First-principles data

Task: estimate the PBEsol result for Co3FeSi2 (#12) (at 2.5 GPa).
Answer: first-shell Co bond distance (max.) 2.822 Å and ΔV/V0 -1.031 %

Q: What does PBEsol give for CdK2Ge (#63) (on the lattice of K2CdSn)?
A: The bulk modulus is 9 GPa.

Task: estimate the PBEsol result for Heusler TiRu2Al (Fm-3m).
Answer: bulk modulus 229 GPa

Q: What does PBEsol give for PbZn3S3Te (R3m)?
A: The mean atomic volume is 24 Å^3/atom.

Q: What does r2SCAN+D3(BJ) give for C3H6N6O5 (P21/c) (at 3 GPa)?
A: The first-shell N bond distance (max.) is 1.382 Å and the ΔV/V0 is -10.25 %.

Task: estimate the GFN1-xTB (tight binding) result for Mo3S2Se4 (#8) (remark: doubtful).
Answer: electron effective mass m* 0.85 mₑ

Task: estimate the r2SCAN result for TiSnBr6 (#225).
Answer: computed minimum direct band gap 1.513 eV

Q: What does PET-OMAD-S (machine-learned potential) give for inverse perovskite InSc3N (+2.4% biaxial strain in the (111) plane, other dimensions held)?
A: The elastic strain energy is 15.88 meV per atom and the ⟨σ∥⟩ (tension positive) is 5.871 GPa.

Task: estimate the r2SCAN result for Hf5Se4 (I4/m).
Answer: mean atomic volume 21 Å^3/atom

Task: estimate the TASK result for LaOBr (P4/nmm) (on the lattice of YOBr).
Answer: electron effective mass m* 0.78 mₑ

Q: What does r2SCAN give for Ni5Ba6O15 (#155) (+2% biaxial strain in the (10-10) plane)?
A: The computed energy gap is 0.7 eV.

Task: estimate the rSCAN result for Cd6SrAs2 (#123) (at 3 GPa).
Answer: computed energy gap 0.0 eV